PH3/a-SiO2 (2.1 OSiMe3 nm⁻², 2.1 OH nm⁻²), associative (non-dissociative) adsorption at 0.69 nm⁻² / r²SCAN+rVV10 (remark: one small patch, and a learned potential made the glass; the surface is metastable, as it has a lower form) / surface deformation energy 0.01 eV / E(adsorbate in adsorbed geometry) − E(relaxed free adsorbate) 0.00 eV / interaction energy between the deformed adsorbate and the deformed surface -0.28 eV / nonlocal dispersion contribution to the adsorption energy -0.18 eV / ΔE_ZPE on adsorption 0.04 eV / top harmonic vibrational wavenumber of the adsorbate 2423 cm^-1